DFT results

cesium silver platinum telluride (Cs3AgPt2Te4) (space group #12) / DFT (r2SCAN) / calculated least direct gap: 1.17 eV